Simulation summary

vacuum-separated HfO2 (101) slab containing 8 cation planes and constructed from the non-centrosymmetric orthorhombic structure (space group Pca2_1), polar axis along c, 1 NH3 adsorbed on each surface per 36 Å² cell | r2SCAN+rVV10 (remark: not checked against measurements; it may have no barrier to the lower form; only metastable) | fraction of the bulk polar displacement present at the slab centre, along the bulk polar direction 52 % | modulus of the in-plane polar displacement uIP (cations relative to anions, slab centre) 0.155 Å | polar displacement Δz (cation minus anion) in the central layers of the slab, toward the positive surface 0.063 Å
vacuum-separated Hf0.5Zr0.5O2 (010) slab containing 6 cation planes and constructed from the non-centrosymmetric orthorhombic structure (space group Pca2_1), P ∥ c, alternating Hf/Zr planes, 2 H2O(ads)/27 Å² on each face | r2SCAN+rVV10 (remark: not checked against measurements) | fraction of the bulk polar displacement present at the slab centre, along the bulk polar direction 107 % | modulus of the in-plane polar displacement uIP (cations relative to anions, slab centre) 0.310 Å | out-of-plane polar displacement of cations relative to anions at the film centre (magnitude) 0.000 Å
vacuum-separated ZrO2 (101) slab containing 8 cation planes and constructed from the non-centrosymmetric orthorhombic structure (space group Pca2_1), polar axis along c, 3 HF adsorbed on each surface per 37 Å² cell | r2SCAN+rVV10 (remark: not checked against measurements; it may have no barrier to the lower form; only metastable) | fraction of the bulk polar displacement present at the slab centre, along the bulk polar direction 52 % | modulus of the in-plane polar displacement uIP (cations relative to anions, slab centre) 0.145 Å | polar displacement Δz (cation minus anion) in the central layers of the slab, toward the positive surface 0.069 Å
free-standing wz-ZnO(11-20) (bulk space group P6_3mc, thickness of 10 cation layers), εxx = εyy = -2%, clean slab | r2SCAN+rVV10 (remark: not checked against measurements) | fraction of the bulk polar displacement present at the slab centre, along the bulk polar direction 100 % | modulus of the in-plane polar displacement uIP (cations relative to anions, slab centre) 0.578 Å | out-of-plane polar displacement of cations relative to anions at the film centre (magnitude) 0.001 Å